DFT results

| Compound | Case | Functional | Remark | Result |
|---|---|---|---|---|
| 5-layer stack of WS2 in AbA BcB CaC BcB CbC stacking | sites lettered from the bottom, anions in capitals | rev-vdW-DF2 | not checked against measurements | E_VBM − E_vac (top side) -5.334 eV; conduction-band minimum (CBM) measured from the upper-surface vacuum level -4.265 eV |
| parallel bilayer of SnS2 on H-MoTe2 in AbA BcA stacking | sites lettered from the bottom, anions in capitals, strained to a common lattice | optB86b-vdW | not checked against measurements | E_VBM − E_vac (top side) -5.447 eV; conduction-band minimum (CBM) measured from the upper-surface vacuum level -5.201 eV |
| 3-layer MoS2 slab with the stacking sequence AbA BcB CaC | sites lettered from the bottom, anions in capitals | DFT-LDA | not checked against measurements | E_VBM − E_vac (top side) -5.554 eV; conduction-band minimum (CBM) measured from the upper-surface vacuum level -4.618 eV |
| 4-layer stack of BN in Ab Bc Ab Bc stacking | sites lettered from the bottom, anions in capitals | HSE06 on r2SCAN+rVV10 geometries | not checked against measurements | valence band edge E_v(K) relative to the vacuum above the top surface -6.513 eV; projected weight of the highest-energy valence band state on layer 1 from the bottom 97 %; projected weight of the highest-energy valence band state on layer 2 from the bottom 0.00 %; projected weight of the highest-energy valence band state on layer 3 from the bottom 3 %; projected weight of the highest-energy valence band state on layer 4 from the bottom 0.00 %; vacuum-aligned CBM at M (top-side vacuum reference) -0.835 eV |
| 3-layer stack of WSi2N4 in AbBcBbA CaAbAaC AcCbCcA stacking | sites lettered from the bottom, anions in capitals | DFT-LDA | not checked against measurements | E_VBM − E_vac (top side) -5.282 eV; conduction-band minimum (CBM) measured from the upper-surface vacuum level -3.418 eV |
| GaSe-type GaTe monolayer on a polar α-In2Se3 monolayer | 1×1 on 1×1 cells, the polar layer strained to fit, the polar layer's dipole away from GaSe-type GaTe, which lies on its sixfold side | r2SCAN+rVV10 | not checked against measurements | VBM relative to the vacuum level above (at 0.23 of the way from Γ to K) -5.400 eV; projected weight of the highest-energy valence band state on layer 1 from the bottom 12 %; projected weight of the highest-energy valence band state on layer 2 from the bottom 88 %; vacuum-aligned CBM at the Gamma point (top-side vacuum reference) -5.104 eV; layer-resolved CBM weight (layer 1, numbered bottom to top) 72 %; layer-resolved CBM weight (layer 2, numbered bottom to top) 28 % |
| antiparallel bilayer of WSe2 in AbA BaB stacking | sites lettered from the bottom, anions in capitals | rev-vdW-DF2 | not checked against measurements | E_VBM − E_vac (top side) -5.237 eV; conduction-band minimum (CBM) measured from the upper-surface vacuum level -3.915 eV |
| monolayer H-WSTe (S-W-Te from bottom to top) on monolayer MoSe2 with AbA CaC stacking | sites lettered from the bottom, anions in capitals, strained to a common lattice | rev-vdW-DF2 with spin-orbit coupling | not checked against measurements | VB edge position at Γ relative to E_vac on the upper side -3.836 eV; projected weight of the highest-energy valence band state on layer 1 from the bottom 55 %; projected weight of the highest-energy valence band state on layer 2 from the bottom 45 %; conduction band minimum at 0.56 of the way along Γ–K relative to the top vacuum level -3.350 eV; layer-resolved CBM weight (layer 1, numbered bottom to top) 5 %; layer-resolved CBM weight (layer 2, numbered bottom to top) 95 % |
| 0°-aligned H-MoTe2 homobilayer with the top layer's anions over the bottom layer's cations (AbA BcB) | at +1% biaxial strain, sites lettered from the bottom, anions in capitals | optB86b-vdW | not checked against measurements | E_VBM − E_vac (top side) -4.983 eV; conduction-band minimum (CBM) measured from the upper-surface vacuum level -4.072 eV |
| AbbA CbA-stacked antiparallel heterobilayer of HfSe2 on GaSe | sites lettered from the bottom, anions in capitals, strained to a common lattice | r2SCAN+rVV10 | not checked against measurements | VB edge position at Γ relative to E_vac on the upper side -5.923 eV; projected weight of the highest-energy valence band state on layer 1 from the bottom 0.00 %; projected weight of the highest-energy valence band state on layer 2 from the bottom 100 %; vacuum-aligned CBM at M (top-side vacuum reference) -4.990 eV; layer-resolved CBM weight (layer 1, numbered bottom to top) 1 %; layer-resolved CBM weight (layer 2, numbered bottom to top) 99 % |
| 2D heterojunction of monolayer MoS2 and polar α-In2Se3-structured monolayer Al2Se3 | 2×2 on √3×√3 cells, rotated by 30°, the polar layer strained to fit, the polar layer's dipole towards MoS2, which lies on its fourfold side | rev-vdW-DF2 with spin-orbit coupling | not checked against measurements | valence band maximum relative to the vacuum above (at Γ in the supercell's folded zone) -4.585 eV; projected weight of the highest-energy valence band state on layer 1 from the bottom 100 %; projected weight of the highest-energy valence band state on layer 2 from the bottom 0.00 %; conduction band minimum relative to the vacuum above (at K in the supercell's folded zone) -4.414 eV; layer-resolved CBM weight (layer 1, numbered bottom to top) 0.00 %; layer-resolved CBM weight (layer 2, numbered bottom to top) 100 % |
| AA-stacked bilayer 1T-HfSe2 | sites lettered from the bottom, anions in capitals | HSE06 on r2SCAN+rVV10 geometries | not checked against measurements | VB edge position at Γ relative to E_vac on the upper side -6.069 eV; projected weight of the highest-energy valence band state on layer 1 from the bottom 50 %; projected weight of the highest-energy valence band state on layer 2 from the bottom 50 %; vacuum-aligned CBM at M (top-side vacuum reference) -4.853 eV; layer-resolved CBM weight (layer 1, numbered bottom to top) 50 %; layer-resolved CBM weight (layer 2, numbered bottom to top) 50 % |
| an antiparallel bilayer of SnS2 in AbC AcB stacking | sites lettered from the bottom, anions in capitals | r2SCAN+rVV10 | not checked against measurements | valence-band maximum (VBM) aligned to the vacuum above the slab (at a fraction 0.32 of the Γ→M line) -7.083 eV; projected weight of the highest-energy valence band state on layer 1 from the bottom 55 %; projected weight of the highest-energy valence band state on layer 2 from the bottom 45 %; vacuum-aligned CBM at M (top-side vacuum reference) -5.255 eV; layer-resolved CBM weight (layer 1, numbered bottom to top) 39 %; layer-resolved CBM weight (layer 2, numbered bottom to top) 61 % |
| AbbA CbA-stacked antiparallel heterobilayer of ZrSe2 on GaSe | sites lettered from the bottom, anions in capitals, strained to a common lattice | rev-vdW-DF2 | not checked against measurements | E_VBM − E_vac (top side) -5.794 eV; conduction-band minimum (CBM) measured from the upper-surface vacuum level -5.366 eV |
| a bilayer of α-In2Se3 (fourfold side down) in AbBcA BcCaB stacking | sites lettered from the bottom, anions in capitals | DFT-LDA | not checked against measurements; rough, as the gap is nearly or fully closed; a layer's own planes slip at some shifts, so it may keep its form only by symmetry | E_VBM − E_vac (top side) -6.484 eV; conduction-band minimum (CBM) measured from the upper-surface vacuum level -6.563 eV |
| an NbOI2-type monolayer of NbOI2 | at +2% biaxial strain, relaxed from a polar start | DFT-LDA | not checked against measurements | E_VBM − E_vac (top side) -5.392 eV; conduction-band minimum (CBM) measured from the upper-surface vacuum level -4.691 eV |
| an antiparallel bilayer of Bi2Se3 on InSe in AbbA CbAcB stacking | sites lettered from the bottom, anions in capitals, strained to a common lattice | HSE06 on r2SCAN+rVV10 geometries | not checked against measurements | VBM relative to the vacuum level above (at 0.12 of the way from Γ to K) -6.010 eV; projected weight of the highest-energy valence band state on layer 1 from the bottom 53 %; projected weight of the highest-energy valence band state on layer 2 from the bottom 47 %; vacuum-aligned CBM at the Gamma point (top-side vacuum reference) -4.748 eV; layer-resolved CBM weight (layer 1, numbered bottom to top) 7 %; layer-resolved CBM weight (layer 2, numbered bottom to top) 93 % |
| α-In2Se3-structured In2S3 single layer | at -2% biaxial strain, relaxed from a polar start, fourfold metal below and sixfold above | GGA-PBEsol | not checked against measurements; another form is lower than the polar one | E_VBM − E_vac (top side) -6.913 eV; conduction-band minimum (CBM) measured from the upper-surface vacuum level -5.696 eV |
| WSe2 (bottom)/WSSe (top) bilayer with stacking sequence AbA CbC and S-W-Se planes in ascending order | sites lettered from the bottom, anions in capitals, strained to a common lattice | HSE06 on r2SCAN+rVV10 geometries | not checked against measurements | valence band edge E_v(K) relative to the vacuum above the top surface -4.754 eV; projected weight of the highest-energy valence band state on layer 1 from the bottom 100 %; projected weight of the highest-energy valence band state on layer 2 from the bottom 0.00 %; conduction band minimum at K relative to the top vacuum level -3.455 eV; layer-resolved CBM weight (layer 1, numbered bottom to top) 0.00 %; layer-resolved CBM weight (layer 2, numbered bottom to top) 100 % |
| 0°-aligned PtS2-on-HfS2 heterobilayer with AbC-BcA stacking order | sites lettered from the bottom, anions in capitals, strained to a common lattice | HSE06 on r2SCAN+rVV10 geometries | not checked against measurements | VBM relative to the vacuum level above (at 0.27 of the way from Γ to K) -6.885 eV; projected weight of the highest-energy valence band state on layer 1 from the bottom 24 %; projected weight of the highest-energy valence band state on layer 2 from the bottom 76 %; vacuum-aligned CBM at M (top-side vacuum reference) -5.036 eV; layer-resolved CBM weight (layer 1, numbered bottom to top) 100 %; layer-resolved CBM weight (layer 2, numbered bottom to top) 0.00 % |
| MoSe2 (4 layers, stacked AbA BcB AbA BaB) | sites lettered from the bottom, anions in capitals | rev-vdW-DF2 | not checked against measurements | E_VBM − E_vac (top side) -5.213 eV; conduction-band minimum (CBM) measured from the upper-surface vacuum level -4.282 eV |
| stack of MoSe2, WSe2 and WSe2 (bottom to top) in AbA BcB CaC stacking | sites lettered from the bottom, anions in capitals, strained to a common lattice | HSE06 on r2SCAN+rVV10 geometries | not checked against measurements | VB edge position at Γ relative to E_vac on the upper side -5.359 eV; projected weight of the highest-energy valence band state on layer 1 from the bottom 11 %; projected weight of the highest-energy valence band state on layer 2 from the bottom 59 %; projected weight of the highest-energy valence band state on layer 3 from the bottom 30 %; conduction band minimum at K relative to the top vacuum level -3.869 eV; layer-resolved CBM weight (layer 1, numbered bottom to top) 100 % |
| vdW heterobilayer (top layer PtS2, bottom layer GaS, parallel orientation, AbbA CaB stacking) | sites lettered from the bottom, anions in capitals, strained to a common lattice | r2SCAN+rVV10 | not checked against measurements | VBM relative to the vacuum level above (at 0.23 of the way from Γ to K) -6.284 eV; projected weight of the highest-energy valence band state on layer 1 from the bottom 54 %; projected weight of the highest-energy valence band state on layer 2 from the bottom 46 %; conduction band edge position E_c relative to the upper vacuum level, at 0.46 of the way from the zone center to M -4.647 eV; layer-resolved CBM weight (layer 1, numbered bottom to top) 3 %; layer-resolved CBM weight (layer 2, numbered bottom to top) 97 % |
| an SnS-type monolayer of SnS | at +4% biaxial strain, relaxed from a polar start | r²SCAN | not checked against measurements | E_VBM − E_vac (top side) -5.188 eV; conduction-band minimum (CBM) measured from the upper-surface vacuum level -3.048 eV |
| bilayer of α-In2Se3-type Ga2S3 (fourfold side up) on α-In2Se3-type Ga2S3 (fourfold side down) in AbBcA BcAaB stacking | sites lettered from the bottom, anions in capitals | HSE06 on r2SCAN+rVV10 geometries | not checked against measurements | valence-band maximum (VBM) aligned to the vacuum above the slab (at a fraction 0.31 of the Γ→M line) -5.822 eV; projected weight of the highest-energy valence band state on layer 1 from the bottom 50 %; projected weight of the highest-energy valence band state on layer 2 from the bottom 50 %; conduction band edge position E_c relative to the upper vacuum level, at 0.92 of the way from the zone center to M -3.127 eV; layer-resolved CBM weight (layer 1, numbered bottom to top) 50 %; layer-resolved CBM weight (layer 2, numbered bottom to top) 50 % |
| monolayer MoSSe (Se-Mo-S from bottom to top) on monolayer WSe2 with AbA BcB stacking | sites lettered from the bottom, anions in capitals, strained to a common lattice | DFT-LDA | not checked against measurements | E_VBM − E_vac (top side) -6.019 eV; conduction-band minimum (CBM) measured from the upper-surface vacuum level -4.763 eV |
| AbBcA BaCcB-stacked bilayer Ga2Se3 (α-In2Se3 structure) with the tetrahedral sides facing outward | sites lettered from the bottom, anions in capitals | HSE06 on r2SCAN+rVV10 geometries | not checked against measurements | valence-band maximum (VBM) aligned to the vacuum above the slab (at a fraction 0.32 of the Γ→M line) -5.250 eV; projected weight of the highest-energy valence band state on layer 1 from the bottom 66 %; projected weight of the highest-energy valence band state on layer 2 from the bottom 34 %; vacuum-aligned CBM at the Gamma point (top-side vacuum reference) -3.545 eV; layer-resolved CBM weight (layer 1, numbered bottom to top) 46 %; layer-resolved CBM weight (layer 2, numbered bottom to top) 54 % |
| a 5-layer stack of GaS in AbbA BccB CaaC AbbA BccB stacking | sites lettered from the bottom, anions in capitals | HSE06 on r2SCAN+rVV10 geometries | not checked against measurements | VB edge position at Γ relative to E_vac on the upper side -6.236 eV; projected weight of the highest-energy valence band state on layer 1 from the bottom 7 %; projected weight of the highest-energy valence band state on layer 2 from the bottom 24 %; projected weight of the highest-energy valence band state on layer 3 from the bottom 34 %; projected weight of the highest-energy valence band state on layer 4 from the bottom 26 %; projected weight of the highest-energy valence band state on layer 5 from the bottom 8 % |
| two-dimensional SnTe monolayer with the SnS-type lattice | at +1% biaxial strain, relaxed from a polar start | GGA-PBEsol | not checked against measurements; it has no polar well | E_VBM − E_vac (top side) -4.116 eV; conduction-band minimum (CBM) measured from the upper-surface vacuum level -3.499 eV |
| van der Waals stack of two oppositely oriented SnSe2 monolayers in the AbC AcB arrangement | under a vertical pressure of 4 GPa, sites lettered from the bottom, anions in capitals | optB86b-vdW | not checked against measurements | E_VBM − E_vac (top side) -5.889 eV; conduction-band minimum (CBM) measured from the upper-surface vacuum level -5.419 eV |
| van der Waals stack of two oppositely oriented PtS2 monolayers in the AbC AcB arrangement | under a vertical pressure of 8 GPa, sites lettered from the bottom, anions in capitals | HSE06 on r2SCAN+rVV10 geometries | not checked against measurements | VBM relative to the vacuum level above (at 0.20 of the way from Γ to K) -5.931 eV; projected weight of the highest-energy valence band state on layer 1 from the bottom 55 %; projected weight of the highest-energy valence band state on layer 2 from the bottom 45 %; conduction band edge position E_c relative to the upper vacuum level, at 0.50 of the way from the zone center to M -4.416 eV; layer-resolved CBM weight (layer 1, numbered bottom to top) 39 %; layer-resolved CBM weight (layer 2, numbered bottom to top) 61 % |
| WS2/CuGaP2Se6 heterostructure (monolayer on polar monolayer) | 2×2 on 1×1 cells, the polar layer strained to fit, the polar layer's dipole towards WS2, which lies on its side with the Cu | rev-vdW-DF2 with spin-orbit coupling | not checked against measurements | valence band maximum relative to the vacuum above (at Γ in the supercell's folded zone) -5.604 eV; projected weight of the highest-energy valence band state on layer 1 from the bottom 99 %; projected weight of the highest-energy valence band state on layer 2 from the bottom 1 %; energy of the conduction band bottom at the supercell zone center relative to the top-side vacuum -4.712 eV; layer-resolved CBM weight (layer 1, numbered bottom to top) 93 %; layer-resolved CBM weight (layer 2, numbered bottom to top) 7 % |